Simulation summary

[r²SCANh] Mg2Zn3S3O2 (P1, triclinic): mixing enthalpy with respect to C2 Mg2Zn3O5 and C2 Mg2Zn3S5 = 33.09 meV/atom